- RbNaCrO4 [P31c], (10-10) surface, no spin: r2SCAN surface energy per unit area 0.34 J m⁻²
- AgMgGaTe3 [Cm], (111) surface: r²SCAN+rVV10 surface energy per unit area 0.45 J m⁻²
- U2NiGe2 [C2/m], (20-1) surface: r2SCAN surface energy per unit area 1.07 J m⁻²
- orthorhombic AIS, (120) surface: r²SCAN+rVV10 surface energy per unit area 0.56 J m⁻²
- Nb10C7 [C2/m], (151) surface: r2SCAN surface energy per unit area 2.07 J m⁻²
- Ti3Mo3B4 [Amm2], (113) surface: r2SCAN surface energy per unit area 3.23 J m⁻²
- InSbSe3 [Pnma], (001) surface: r²SCAN+rVV10 surface energy per unit area 0.19 J m⁻²
- Tb4O4S3 [Amm2], (013) surface: r2SCAN surface energy per unit area 0.97 J m⁻²
- CdAl4P4Se [Cm], (20-1) surface: r2SCAN (remark: may be polar) surface energy per unit area 1.04 J m⁻²
- La2Ni4ZnSi3 [P-4m2], (100) surface, no spin: r2SCAN surface energy per unit area 1.44 J m⁻²
- Zn3TeSe2 [Cc], (010) surface: r2SCAN surface energy per unit area 0.34 J m⁻²
- MgPt7Ge2 [I4/mmm], (116) surface: r2SCAN surface energy per unit area 1.43 J m⁻²